First-principles data

vdW-DF3-opt2 run on HfNb2C2 (C2/m, monoclinic), zirconium incorporated on the hafnium sublattice, 1/7 substitution finished: density of electronic states g(E) within roughly 0.4 eV on either side of the Fermi level = 0.343 states/eV per atom
OFR2 run on CuNiV2O7 (Cc, monoclinic) finished: magnetic moment per atom = 0.27 μB per atom
LAK run on Zr2Ir6B (Fm-3m) (remark: doubtful: it includes the strain energy of another functional's geometry) finished: ΔEf = -0.91 eV/atom
DFT-PBEsol run on RuPd7 (Fm-3m), Mo substituting for Ru, 1 in 4 (remark: doubtful) finished: substitution energy = -0.94 eV
DFT-PBEsol run on CaLaRh2 (P4/mmm) finished: density of electronic states g(E) within roughly 0.4 eV on either side of the Fermi level = 0.422 states/eV per atom
DFT-HSE06 run on Sr3NBi (P6_3/mmc, hexagonal) (remark: doubtful: it includes the strain energy of another functional's geometry) finished: ΔEf = -0.92 eV/atom
DFT-r2SCAN run on CaCu2In (Pmma, orthorhombic), (001)-oriented surface, 7.2 Å thin film finished: work function = 3.73 eV
PET-OMat-S (machine-learned potential) run on Sr2Pt2Sb3As (Amm2, orthorhombic) (remark: doubtful: the cell and its end members may not have kept one structure) finished: E_mix (ref. SrPtAs2 and SrPtSb2, both Cmcm) = 0.685 meV/atom
DFT-r2SCAN run on MgCd7Si4 (P-43m, cubic) (remark: doubtful) finished: refractive index at 589 nm = 4.330, extinction coefficient at 589 nm = 3.369, refractive index at 193 nm = 0.524
DFT-r2SCAN run on Ta3MoAs3P (Cm, monoclinic), neutral tantalum-site vacancy (site 1 of 3), 24-atom cell, μi = μi(pure element) finished: E_f = 2.41 eV
DFT-HSE06 run on Pb3CdS4 (Imm2, orthorhombic), (100)-oriented surface, 6.1 Å thin film finished: mean distance to the closest neighbouring atom = 2.551 Å, film thickness (nucleus to nucleus) = 4.040 Å, shortest interatomic distance = 2.349 Å
DFT-r2SCAN run on LaPdZnGa2 (I-4m2) finished: unit-cell parameter a = 4.375 Å, c-axis length = 10.24 Å, density ρ = 7.623 g cm⁻³, mean distance to the closest neighbouring atom = 2.695 Å, shortest interatomic distance = 2.522 Å